When a single Ru adatom at an A step (with a square microfacet), with Co in every third site of its edge, of Ru(0001) is calculated with GGA-PBEsol (remark: the same calculation in r2SCAN+rVV10 missed its lab check on barriers; functionals disagree on its spin; the added element's arrangement is assumed), the terrace hopping barrier, upper terrace is 0.692 eV, the interlayer hopping barrier Ea, upper step edge → lower terrace is 1.007 eV, the saddle-point energy for hopping down the step relative to the terrace-diffusion saddle point is 0.496 eV and the additional step-edge barrier for exchange descent, taken as descent saddle energy minus terrace saddle energy is 0.167 eV. When an isolated Ag adatom at the B-type step (triangular microfacet) on Au(111) is calculated with GGA-PBEsol (remark: the same calculation in r2SCAN+rVV10 missed its lab check on barriers), the terrace hopping barrier, upper terrace is 0.084 eV, the diffusion barrier for hopping along the lower step edge is 0.302 eV, the interlayer hopping barrier Ea, upper step edge → lower terrace is 0.325 eV, the saddle-point energy for hopping down the step relative to the terrace-diffusion saddle point is 0.171 eV, the step-down diffusion barrier via atomic exchange, relative to the upper-edge site is 0.398 eV and the additional step-edge barrier for exchange descent, taken as descent saddle energy minus terrace saddle energy is 0.244 eV. When a lone Fe adatom at a square-microfaceted A step on Ir(111) is calculated with GGA-PBEsol (remark: the same calculation in r2SCAN+rVV10 missed its lab check on barriers), the terrace hopping barrier, upper terrace is 0.285 eV, the diffusion barrier for hopping along the lower step edge is 0.881 eV, the interlayer hopping barrier Ea, upper step edge → lower terrace is 0.475 eV, the saddle-point energy for hopping down the step relative to the terrace-diffusion saddle point is 0.166 eV, the step-down diffusion barrier via atomic exchange, relative to the upper-edge site is 0.928 eV and the additional step-edge barrier for exchange descent, taken as descent saddle energy minus terrace saddle energy is 0.619 eV. We ran RPBE on a lone Au adatom at a square-microfaceted A step on Ti(0001) (remark: the same calculation in r2SCAN+rVV10 missed its lab check on barriers) and found that its terrace hopping barrier, upper terrace is 0.109 eV, its diffusion barrier for hopping along the lower step edge is 0.260 eV, its interlayer hopping barrier Ea, upper step edge → lower terrace is 0.394 eV, its saddle-point energy for hopping down the step relative to the terrace-diffusion saddle point is 0.374 eV, its step-down diffusion barrier via atomic exchange, relative to the upper-edge site is 0.502 eV and its additional step-edge barrier for exchange descent, taken as descent saddle energy minus terrace saddle energy is 0.481 eV. We ran r2SCAN+rVV10 on an isolated Cr adatom at the B-type step (triangular microfacet) on Rh(111) (remark: this method missed its lab check on barriers; the slab's magnetism may be an artefact) and found that its terrace hopping barrier, upper terrace is 0.117 eV, its diffusion barrier for hopping along the lower step edge is 0.313 eV, its interlayer hopping barrier Ea, upper step edge → lower terrace is 0.556 eV, its saddle-point energy for hopping down the step relative to the terrace-diffusion saddle point is 0.533 eV, its step-down diffusion barrier via atomic exchange, relative to the upper-edge site is 0.440 eV and its additional step-edge barrier for exchange descent, taken as descent saddle energy minus terrace saddle energy is 0.416 eV. When a single Bi adatom at a close-packed step of V(110) is calculated with GGA-PBEsol (remark: the same calculation in r2SCAN+rVV10 missed its lab check on barriers; the adatom is metastable, as it's lower once it enters or rearranges the surface), the terrace hopping barrier, upper terrace is 0.081 eV, the diffusion barrier for hopping along the lower step edge is 0.356 eV, the interlayer hopping barrier Ea, upper step edge → lower terrace is 1.013 eV, the saddle-point energy for hopping down the step relative to the terrace-diffusion saddle point is 0.938 eV and the additional step-edge barrier for exchange descent, taken as descent saddle energy minus terrace saddle energy is 0.324 eV. When a lone Ni adatom at a square-microfaceted A step on Ag(111) is calculated with RPBE (remark: the same calculation in r2SCAN+rVV10 missed its lab check on barriers; functionals disagree on its spin), the terrace hopping barrier, upper terrace is 0.062 eV, the diffusion barrier for hopping along the lower step edge is 0.440 eV, the interlayer hopping barrier Ea, upper step edge → lower terrace is 0.479 eV, the saddle-point energy for hopping down the step relative to the terrace-diffusion saddle point is 0.394 eV, the step-down diffusion barrier via atomic exchange, relative to the upper-edge site is 0.139 eV and the additional step-edge barrier for exchange descent, taken as descent saddle energy minus terrace saddle energy is 0.055 eV. We ran r2SCAN+rVV10 on a lone Bi adatom at a square-microfaceted A step on Cu(111) (remark: this method missed its lab check on barriers) and found that its terrace hopping barrier, upper terrace is 0.046 eV, its diffusion barrier for hopping along the lower step edge is 0.258 eV, its interlayer hopping barrier Ea, upper step edge → lower terrace is 0.623 eV, its saddle-point energy for hopping down the step relative to the terrace-diffusion saddle point is 0.504 eV, its step-down diffusion barrier via atomic exchange, relative to the upper-edge site is 0.231 eV and its additional step-edge barrier for exchange descent, taken as descent saddle energy minus terrace saddle energy is 0.112 eV.